DFT results

Compound	Method	Remark	Static dielectric constant ε$_0$
Si$_{24.2}$B$_{9.3}$Mg$_{2.1}$O$_{64.4}$ glass	r²SCAN	a learned potential made the glass	4.23
SiBN:H glass (16 at.% Si, 18 at.% B, 36 at.% N and 30 at.% H, 2.051 g/cm3)	r²SCAN	a learned potential made the glass	5.60
Zr$_{31.8}$La$_{5.6}$O$_{43.8}$N$_{18.8}$ glass	r²SCAN	a learned potential made the glass	25.9
amorphous Si75Y25 oxynitride with 40% N	r²SCAN	a learned potential made the glass	8.89